Computed values

Task: estimate the phonons alone in PBEsol, with the spins held in order, at 300 K result for Fe8Al (space group No. 139).
Answer: phonon-limited electron MFP at 300 K 6.7 nm and electron-phonon resistivity ρe-ph at T = 300 K 19.50 μΩ·cm

Task: estimate the phonons alone in PBEsol, with the spins held in order, at 300 K result for Ni5Ir (space group No. 12).
Answer: phonon-limited electron MFP at 300 K 8.7 nm and electron-phonon resistivity ρe-ph at T = 300 K 14.24 μΩ·cm

Q: What does phonons alone in PBEsol, with the spins held in order, at 300 K give for MnCo3 (space group No. 123)?
A: The phonon-limited electron MFP at 300 K is 18.0 nm and the electron-phonon resistivity ρe-ph at T = 300 K is 8.75 μΩ·cm.

Q: What does phonons alone in PBEsol, with the spins held in order, at 300 K give for MnCo2 (space group No. 164) (remark: relaxed again to a volume 9% smaller than its try's)?
A: The phonon-limited electron MFP at 300 K is 3.7 nm and the electron-phonon resistivity ρe-ph at T = 300 K is 18.03 μΩ·cm.